Computed values

MS2 run on tetragonal ZrV2H4 in I41/a finished: density of states within about 0.4 eV of the Fermi level = 0.466 states/eV per atom
DFT-PBE run on monoclinic Co2Pd3Ni3Ge8 in Pm, biaxial ε∥ = -0.8%, (100) plane finished: density of states within about 0.4 eV of the Fermi level = 0.378 states/eV per atom, energy relative to the unstrained cell = 1.063 meV/atom, mean in-plane stress, positive in tension = -1.388 GPa
revPBE run on orthorhombic BiSc6AlN8 in Pmm2 finished: density of states within about 0.4 eV of the Fermi level = 0.073 states/eV per atom
rVV10 run on monoclinic Ti2NbCo4Al5 in Pm, biaxial ε∥ = -0.75%, (100) plane finished: density of states within about 0.4 eV of the Fermi level = 0.786 states/eV per atom
DFT-PBEsol run on orthorhombic YHfCo11 in Imm2 finished: density of states within about 0.4 eV of the Fermi level = 1.224 states/eV per atom, spin polarisation near the Fermi level = -55.11 %, largest spin moment on one atom = 1.619 μB
DFT-PBEsol run on rhombohedral H3Cu2O3Cl in R-3m, biaxial ε∥ = +1.6%, (10-10) plane finished: density of states within about 0.4 eV of the Fermi level = 0.413 states/eV per atom, energy relative to the unstrained cell = 1.309 meV/atom, mean in-plane stress, positive in tension = 1.484 GPa
DFT-PBE run on hexagonal TiMo3S8 in P-6m2 (remark: doubtful: the average over energy may be far from the value at the Fermi level itself, and can even change the other way) finished: density of states within about 0.4 eV of the Fermi level = 0.128 states/eV per atom
DFT-PBEsol run on gamma′-Fe4C, magnetic ordering: ferromagnetic finished: density of states within about 0.4 eV of the Fermi level = 0.973 states/eV per atom, spin polarisation near the Fermi level = -49.58 %, largest spin moment on one atom = 3.066 μB
DFT-r2SCAN run on orthorhombic ordered Zr0.5Ti0.5Pb in Pmma finished: density of states within about 0.4 eV of the Fermi level = 0.512 states/eV per atom
DFT-PBE run on ZrW3S8 in Pmm2 finished: density of states within about 0.4 eV of the Fermi level = 0.278 states/eV per atom
DFT (LDA) run on tetragonal MnFeNi6 in P4/mmm, biaxial ε∥ = -0.8%, (001) plane finished: density of states within about 0.4 eV of the Fermi level = 1.040 states/eV per atom, spin polarisation near the Fermi level = -8.91 %, largest spin moment on one atom = 2.791 μB, energy relative to the unstrained cell = 1.347 meV/atom, mean in-plane stress, positive in tension = -2.626 GPa
PW91 run on orthorhombic Co3NiSi8 in Cmmm finished: density of states within about 0.4 eV of the Fermi level = 0.283 states/eV per atom
r²SCAN+rVV10 run on orthorhombic NbWMo2S8 in Pmm2, applied [100]–[001] shear of +1.5% finished: density of states within about 0.4 eV of the Fermi level = 0.269 states/eV per atom
revPBE run on tetragonal SrLa2Cu2O6 in I4/mmm, uniaxial [100] strain of -3% finished: density of states within about 0.4 eV of the Fermi level = 0.160 states/eV per atom
DFT-PBEsol run on orthorhombic TaW7N8 in Fmm2 finished: density of states within about 0.4 eV of the Fermi level = 0.468 states/eV per atom
DFT-PBE run on monoclinic Sn2GeC in Pm finished: density of states within about 0.4 eV of the Fermi level = 0.326 states/eV per atom